Crystal & Symmetry & System & Functional & Remark & Result \\
\hline
Bi14 S8 Te13 & R3̄ & - & HSE06 & - & computed energy band gap of an isolated layer 1.34 eV \\
Mo5Ge3 & I4/mcm & dilute B solute on Ge's site & r2SCAN & with a chemical potential of -0.14 eV for the replaced atom & impurity solution energy relative to its pure element -0.09 eV \\
Ga2 Ge1 N4 Zn1 & I4̄2m & vacant zinc site (VZn), Δμ from equilibrium with the host's decomposition products & r2SCAN with HSE06 band edges & - & defect formation energy at mid-gap 5.04 eV \\
half-Heusler TaRuSb & - & substitutional tellurium impurity at the antimony site (TeSb), optimal growth conditions for forming the defect & r2SCAN with HSE06 band edges & further charges may be stable & defect formation energy at mid-gap 0.19 eV \\